Computed values

Ti₂AuN MAX phase / r2SCAN / average QTAIM atomic volume of Ti 9.4 Å³ / average QTAIM atomic volume of Au 23.2 Å³ / average QTAIM atomic volume of N 11.4 Å³
intermetallic Ca₃Cu₂Al₃ in Pnma, orthorhombic / r2SCAN / average QTAIM atomic volume of Ca 15.1 Å³ / average QTAIM atomic volume of Cu 28.1 Å³ / average QTAIM atomic volume of Al 25.0 Å³
lead copper mercury oxide PbCuHgO₄ in Imma, orthorhombic / r²SCAN+U / average QTAIM atomic volume of Pb 13.9 Å³ / average QTAIM atomic volume of Cu 10.1 Å³ / average QTAIM atomic volume of Hg 20.3 Å³ / average QTAIM atomic volume of O 13.1 Å³
intermetallic VFe₆Sn in P4/mmm, tetragonal / r2SCAN / average QTAIM atomic volume of V 10.4 Å³ / average QTAIM atomic volume of Fe 12.6 Å³ / average QTAIM atomic volume of Sn 17.4 Å³
titanium nitride Ti₃N₂ in R3̄c, rhombohedral / r2SCAN / average QTAIM atomic volume of Ti 10.8 Å³ / average QTAIM atomic volume of N 11.5 Å³
intermetallic Mo₅CoRh₆ in Immm, orthorhombic / r2SCAN / average QTAIM atomic volume of Mo 13.3 Å³ / average QTAIM atomic volume of Co 11.1 Å³ / average QTAIM atomic volume of Rh 15.4 Å³
rubidium copper cadmium oxide RbCuCdO₂ in P2/c, monoclinic / r2SCAN / average QTAIM atomic volume of Rb 26.8 Å³ / average QTAIM atomic volume of Cu 15.8 Å³ / average QTAIM atomic volume of Cd 16.6 Å³ / average QTAIM atomic volume of O 16.3 Å³
scandium iron palladium carbide Sc₂FePdC in P4/mmm, tetragonal / r2SCAN / average QTAIM atomic volume of Sc 10.6 Å³ / average QTAIM atomic volume of Fe 14.7 Å³ / average QTAIM atomic volume of Pd 26.9 Å³ / average QTAIM atomic volume of C 13.1 Å³